Computed values

[PBEsol on HSE06 geometries] tetragonal rutile stannic oxide, Nb_Sn-Zn_Sn, charge +1, spin 1, about C1 symmetry, nucleus: Sn with 6 O at 2.02 to 2.21 Å, 3.69 Å from the atom with the most spin (remark: not a gapped ground state in this method; the isotropic part lacks core polarization): isotropic component of the tin-119 hyperfine tensor = 84.1 MHz, anisotropic ¹¹⁹Sn hyperfine coupling constant b (A∥ = a + 2b) = 2.30 MHz